Crystal; Space group; Theory; Density of states within about 0.4 eV of the Fermi level [states/eV per atom]
RuW3Ni2Cu2Al8; No. 69; r2SCAN+rVV10; 0.477